{"compound": "NbSnSe2Te2", "system": "nanosheet", "method": "DFT (PBE)", "remark": "doubtful", "work function [eV]": 4.9}
{"compound": "Ga", "system": "sheet", "method": "DFT (r2SCAN)", "work function [eV]": 4.1}